{"compound": "BaAuGe", "space_group": "P-6m2", "system": "(11-20) surface, 4.4 Å film", "method": "PET-OMat-S (machine-learned potential)", "E_surf [J/m2]": 0.60}
{"compound": "Mg2RhAu", "space_group": "Fm-3m", "system": "(110) surface, 6.7 Å film", "method": "DFT-HSE06", "remark": "doubtful: it includes the strain energy of another functional's geometry", "E_surf [J/m2]": 1.21}